First-principles data

We ran r²SCAN on PtBi2 (space group No. 12) and found that its bulk modulus is 32 GPa.
We ran r²SCAN on Ti5CN4 (space group No. 166) and found that its energy of formation is -1.80 eV/atom.
When LaPd5Al4 (space group No. 123) is calculated with HSE, the computed band gap is 0.00 eV.
When BaMgCo5P2 (space group No. 123) is calculated with optPBE-vdW (remark: doubtful), the density of states within about 0.2 eV of the Fermi level is 1.075 states/eV per atom.
We ran HSE06+D3(BJ) on C9H5N (space group No. 2) (+1.5% biaxial strain in the (010) plane) (remark: doubtful: the cell may not be fully relaxed) and found that its computed smallest direct gap is 3.927 eV and its hole mass (harmonic mean over directions) is 3.310 m_e.
When GeSb2Se2Te2 (space group No. 166) is calculated with TPSS (remark: doubtful: it includes the strain energy of another functional's geometry), the energy of formation is 0.01 eV/atom.
We ran r²SCAN on Ta3VC2P2 (space group P-3m1) and found that its energy of formation is -0.84 eV/atom.
We ran GGA-PBEsol on Li2InBS4 (space group No. 82) and found that its volume is 18.6 Å³/atom.